First-principles data

zinc-blende AlP [F-43m, #216], Pt dopant on an Al site; r2SCAN with HSE06 band edges (remark: a charge may not be stable); highest stable charge 2 e; lowest stable charge -2 e